DFT results

DFT (LDA) run on ordered ZnSe0.5Te0.5 in #156, Sb_{Te} center (site 3 of 4), site fraction 1/12 finished: computed E_LUMO − E_HOMO = 0.000 eV
HISS run on Ag2CdSnSTe3 in #8, Zn_{Cd} center, site fraction 1/4 finished: computed E_LUMO − E_HOMO = 0.961 eV
r2SCAN+D3(BJ)-ATM run on LaCu4In in #216, K_{La} center, site fraction 1/4 finished: computed E_LUMO − E_HOMO = 0.000 eV
hybrid DFT (HSE06) run on ordered YSc0.5In0.5N2 in #25, Ti_{In} center, site fraction 1/4 finished: computed E_LUMO − E_HOMO = 0.000 eV
DFT (PBEsol) run on In4GaAlP6 in #156, As_{P} center (site 4 of 6), site fraction 1/18 finished: computed E_LUMO − E_HOMO = 0.667 eV
DFT (LDA) run on Al3B5P5As3 in #156 finished: computed E_LUMO − E_HOMO = 0.000 eV
hybrid DFT (HSE06) run on Cs2LiCrI6 in #164, Te_{I} center, site fraction 1/18 finished: computed E_LUMO − E_HOMO = 1.490 eV, total spin moment per cell = 10 Bohr magnetons, largest on-site spin moment = 3.289 Bohr magnetons
sX-LDA run on ordered In3Ga6As1.5Sb6.5Bi in #143, dopants far apart finished: computed E_LUMO − E_HOMO = 0.000 eV